Calculated properties

amorphous InGaZnO4 (cooled at 3 K/ps), Ga atom (bonded to 4 O; 3.71 Å from the defect) at an O vacancy holding one H (charge -1; as H on metal; the missing O was bonded to 2 In and 1 Zn; nearest metals In at 1.8 Å, In at 1.8 Å, Zn at 2.0 Å, Ga at 3.0 Å and Ga at 3.4 Å)
functional: LAK on r²SCAN geometries
remark: such values missed their lab check; a learned potential made the glass; metals trap two of the electrons, and in HSE06 such forms are almost never as stable as charge +1
⁷¹Ga NMR quadrupolar coupling parameter C_Q: 16.5 MHz